| Crystal | Space group | Case | Method | Remark | Result |
|---|---|---|---|---|---|
| TaW2Mo | Imm2 | neutral Mo vacancy, 36-atom cell | DFT-PBEsol | - | density of states within about 0.4 eV of the Fermi level 0.533 states/eV per atom |
| hexagonal Ca5As3 | P63/mcm, #193 | Ta atom occupying a Ca lattice site (Ta_{Ca}) (14-fold site), 1 in every 20 substituted | MACE-MPA-0 (machine-learned potential) | - | substitution energy 3.88 eV |
| tetragonal RuPt5 (110) | P4/mmm, #123 | 7.7-Å-thick slab | vdW-DF-C09 | - | density of states within about 0.2 eV of the Fermi level 1.412 states/eV per atom |
| rhombohedral Zr2Al2Si2C5 | R-3m, #166 | neutral Al-on-Zr antisite defect (Al_{Zr}), 33-atom cell, μ_i = μ_i(pure element) | PET-OMat-S (machine-learned potential) | - | defect formation energy 2.66 eV |
| monoclinic LaAlTaNbO8 | P2, #3 | - | DFT (r2SCAN) | doubtful: two programs disagree under PBEsol | mean electron mass 4.76 m_e |
| monoclinic BaScAuS3 (010) | P21/m, #11 | 7.8-Å-thick slab | MACE-MPA-0 (machine-learned potential) | - | surface energy 0.32 J/m2 |
| monoclinic Bi3SbTe6 (010) | P21/m, #11 | 6.5-Å-thick slab | DFT (LDA) | doubtful: it includes the strain energy of another functional's geometry | surface energy 0.46 J/m2 |
| Ta3WMo2 | - | (100) film, about 9 Å thick (on the ordered crystal's own axes), with Nb for the outermost Mo | DFT-PBEsol | doubtful | density of states within about 0.2 eV of the Fermi level 0.935 states/eV per atom |
| Pt4S2Se3Te3 | Pm | I substituting for Te (site 2 of 3), 8.33% I | r2SCAN+D3(BJ) | - | lattice constant a 5.242 Å; lattice constant b 3.811 Å; lattice constant c 13.16 Å; mean distance from the doped site to its 3 nearest neighbours 2.732 Å; change in volume per atom 1.227 % |
| rhombohedral TaWS2Se2 | R3m, #160 | neutral S vacancy (V_{S}) (next to 3 W), cell size N_atoms = 24 | hybrid DFT (HSE06) | - | density of states within about 0.4 eV of the Fermi level 0.291 states/eV per atom |
| NbPd2 | Fmmm | - | DFT (r2SCAN) | - | density of states within about 0.4 eV of the Fermi level 0.605 states/eV per atom; shear modulus (Hill average) 46.44 GPa; Young's modulus (Hill average) 129.7 GPa; Poisson's ratio (Hill average) 0.396; longitudinal speed of sound in a polycrystal 5.037 km/s; transverse speed of sound in a polycrystal 2.089 km/s |
| ZrO2 | P42/nmc | Re substituting for Zr, 1 in 16 | AM05 | doubtful: it includes the strain energy of another functional's geometry | substitution energy 8.50 eV |
| hexagonal Nb3Te4 | P63/m, #176 | Se atom occupying a Te lattice site (Se_{Te}) (6-fold site), 1 in every 16 substituted | DFT-PBEsol | - | density of states within about 0.4 eV of the Fermi level 0.416 states/eV per atom |
| monoclinic BeCd4Se2S3 | C2, #5 | - | WC | doubtful: it includes the strain energy of another functional's geometry | energy of formation -0.66 eV/atom |
| Sr3SiO5 | P4/ncc | - | DFT (LDA) | doubtful: it includes the strain energy of another functional's geometry | energy of formation -3.33 eV/atom |
| Sn6SiGe7 | R3m | - | DFT-PBEsol | - | density of states within about 0.4 eV of the Fermi level 0.123 states/eV per atom; shear modulus (Hill average) 30.24 GPa; Young's modulus (Hill average) 76.43 GPa; elastic constant C11 97.43 GPa; elastic constant C12 33.22 GPa; elastic constant C13 29.81 GPa |
| CaSi2 | I41/amd | Cd substituting for Ca, 1 in 18 | DFT (r2SCAN) | - | substitution energy 3.22 eV |
| orthorhombic Ti7As2S2 | Imm2, #44 | Cl atom occupying a S lattice site (Cl_{S}), 1 in every 6 substituted | hybrid DFT (HSE06) | - | density of states within about 0.4 eV of the Fermi level 0.428 states/eV per atom |
| ZrTi2Fe3 | P4/mmm | - | DFT-PBEsol | - | volume 13.4 Å³/atom |
| orthorhombic Sc3GeTe2 (001) | Fddd, #70 | 18.0-Å-thick slab | DFT-PBEsol | - | calculated band gap 0.00 eV |
| chalcopyrite MgSiAs2 | I-42d | Nb substituting for Mg, 1 in 16 | DFT (r2SCAN) | doubtful | net spin moment of the cell 3 μB; largest spin moment on one atom 1.665 μB |
| trigonal RbLiRhF6 (11-20) | P312, #149 | 7.9-Å-thick slab | DFT (r2SCAN) | - | largest spin moment on one atom 0.617 μB |
| tetragonal Ta4NbW5 (101) | P4/mmm, #123 | 9.4-Å-thick slab | r2SCAN+SOC | doubtful: it includes the strain energy of another functional's geometry | surface energy 3.62 J/m2 |
| rhombohedral VNb2TaC4 | R-3m, #166 | N atom occupying a C lattice site (N_{C}) (next to 3 Nb and 3 Ta), 1 in every 16 substituted | hybrid DFT (HSE06) | - | substitution energy -0.85 eV |
| MgMo2Si2 | P4/mbm | (100) surface, 9.9 Å film | hybrid DFT (HSE06) | - | work function 4.17 eV |
| orthorhombic Mg3LaY2Ag3 | Amm2, #38 | - | DFT (r2SCAN) | - | energy of formation -0.29 eV/atom |
| tetragonal GaAl2P2Sb | I-4m2, #119 | - | DFT-PBEsol | - | bulk modulus 72 GPa |
| rhombohedral NbCo2Ni (0001) | R-3m, #166 | 6.2-Å-thick slab | DFT (r2SCAN) | - | surface energy 2.78 J/m2 |
| Sc3NiAu2 | P-3m1 | (10-10) surface, 4.0 Å film | mTASK | - | density of states within about 0.2 eV of the Fermi level 0.653 states/eV per atom |
| trigonal Sr6IrPt | P-31c, #163 | neutral Sr-on-Pt antisite defect (Sr_{Pt}), cell size N_atoms = 32 | DFT-PBEsol | - | density of states within about 0.4 eV of the Fermi level 0.667 states/eV per atom |
| orthorhombic La2CoPtGe4 (110) | Amm2, #38 | 4.6-Å-thick slab | HSE12s | - | work function 3.66 eV |
| tetragonal CsRu2P2 | I4/mmm, #139 | - | DFT (r2SCAN) | - | density of states within about 0.4 eV of the Fermi level 0.449 states/eV per atom; shear modulus (Hill average) 34.42 GPa; Young's modulus (Hill average) 86.26 GPa; elastic constant C11 140.4 GPa; elastic constant C12 84.82 GPa; elastic constant C13 23.70 GPa |